Calculated properties

DFT-r2SCAN gives Ga2CO in P-4m2 (remark: without LO-TO splitting) a maximum zone-center phonon frequency (no LO-TO splitting) of 732 cm^-1.
DFT-r2SCAN predicts that TiOsTe in F-43m (remark: doubtful) has a static dielectric constant κ of 29.